Simulation summary

* InGaN<sub>2</sub> (space group R-3m), (11-20) slab, 6.3 Å thick film: r²SCAN mean NN distance 2.009 Å, vertical distance between the film's topmost and bottommost nuclei 5.074 Å, shortest interatomic distance 1.921 Å
* Co<sub>3</sub>Ge<sub>2</sub> (space group P-6m2), (11-20) slab, 7.7 Å thick film: PBEsol mean NN distance 2.331 Å, vertical distance between the film's topmost and bottommost nuclei 6.098 Å, shortest interatomic distance 2.221 Å
* MnVO<sub>4</sub> (space group Cmmm), (100) slab, 9.4 Å thick film: PBEsol mean NN distance 1.828 Å, vertical distance between the film's topmost and bottommost nuclei 8.759 Å, shortest interatomic distance 1.720 Å
* Cd<sub>3</sub>ZnTe<sub>4</sub> (space group Cm), (010) slab, 9.0 Å thick film: PBEsol mean NN distance 2.679 Å, vertical distance between the film's topmost and bottommost nuclei 7.530 Å, shortest interatomic distance 2.563 Å
* Sr<sub>2</sub>HfSnO<sub>6</sub> (space group I4/m), (100) slab, 8.5 Å thick film: PBEsol mean NN distance 2.103 Å, vertical distance between the film's topmost and bottommost nuclei 7.792 Å, shortest interatomic distance 1.920 Å
* ZrAlC2 (space group P4/mmm), (110) surface, 4.6 Å film: PBEsol mean NN distance 2.153 Å, vertical distance between the film's topmost and bottommost nuclei 2.409 Å, shortest interatomic distance 2.093 Å
* Y<sub>3</sub>In<sub>2</sub>N<sub>5</sub> (space group R-3m), (11-20) slab, 5.2 Å thick film: PBE mean NN distance 2.194 Å, vertical distance between the film's topmost and bottommost nuclei 3.363 Å, shortest interatomic distance 2.117 Å
* Hf<sub>2</sub>PS<sub>2</sub>Cl (space group Pm), sheet, layer count 4: PBE+D3(BJ) mean NN distance 2.532 Å, thickness between the outermost atoms 20.26 Å, mean layer spacing 5.750 Å
* Ga<sub>4</sub>AlP<sub>5</sub> (space group Imm2), (100) slab, 3.9 Å thick film: r²SCAN mean NN distance 2.278 Å, vertical distance between the film's topmost and bottommost nuclei 2.296 Å, shortest interatomic distance 2.275 Å
* Cs<sub>2</sub>Pt<sub>3</sub>S<sub>2</sub>Se<sub>2</sub> (space group Fmm2), (110) slab, 11.2 Å thick film: PBEsol mean NN distance 2.594 Å, vertical distance between the film's topmost and bottommost nuclei 9.637 Å, shortest interatomic distance 2.230 Å
* GaAl2As3 (space group I-4m2), (100) surface, 6.0 Å film: PBEsol mean NN distance 2.452 Å, vertical distance between the film's topmost and bottommost nuclei 4.517 Å, shortest interatomic distance 2.435 Å
* body-centered cubic elemental potassium, (111) slab, 12.0 Å thick film: PBEsol mean NN distance 4.387 Å, vertical distance between the film's topmost and bottommost nuclei 10.32 Å, shortest interatomic distance 4.384 Å
* MnP-type PtGe (space group Pnma), (010) surface, 5.5 Å film: PBEsol mean NN distance 2.458 Å, vertical distance between the film's topmost and bottommost nuclei 3.732 Å, shortest interatomic distance 2.435 Å
* Hf<sub>2</sub>Sn<sub>2</sub>S<sub>3</sub>Se<sub>5</sub> (space group Cm), sheet, layer count 2: r2SCAN+D3(BJ) mean NN distance 2.608 Å, thickness between the outermost atoms 9.529 Å, mean layer spacing 6.177 Å
* TiSi (titanium monosilicide) (space group Cmmm), (100) slab, 3.6 Å thick film: LDA mean NN distance 2.643 Å, vertical distance between the film's topmost and bottommost nuclei 1.989 Å, shortest interatomic distance 2.643 Å
* TaSi<sub>2</sub> (tantalum disilicide) (space group I4/mmm), (001) slab, 12.2 Å thick film: PBEsol mean NN distance 2.575 Å, vertical distance between the film's topmost and bottommost nuclei 10.38 Å, shortest interatomic distance 2.523 Å